DFT results

At the one-shot HSE06 on r2SCAN+rVV10 orbitals and geometries level, Pmn21-HfO2 (polar orthorhombic) as a freestanding (011) slab 5 cation layers thick (indexed on a 3.4 × 5.1 × 3.8 Å cell, 1 HF adsorbed on each face per 43 Å² cell, faces labelled by the as-cut polarization) (remark: not checked against measurements; the film left that phase as it relaxed, and what it became depends on the search) shows an excess energy per surface area (mean of both faces, relative to the crystal and free HF at 0 K) of -0.015 J/m² and an energy relative to the bulk monoclinic (P21/c) phase and free HF at 0 K of 132.1 meV per cation.
According to r2SCAN on r2SCAN+rVV10 geometries, a Pca2_1 Hf0.5Zr0.5O2 (101) slab in vacuum (8 cation layers) (polar axis: c, ordering: alternate Hf and Zr planes, adsorbate loading per face: 1 HCl per 37 Å²) (remark: not checked against measurements; includes the effect of the field from its faces' net charge; it may have no barrier to the lower form; only metastable) has an excess energy per surface area (mean of both faces, relative to the crystal and free HCl at 0 K) of 0.780 J/m² and an energy relative to the bulk monoclinic (P21/c) phase and free HCl at 0 K of 278.5 meV per cation.